First-principles data

gaseous SiF2ClBr (name: bromochlorodifluorosilane) was studied in ωB97X-D3(BJ), where its F-Si-F angle equals 108 degrees.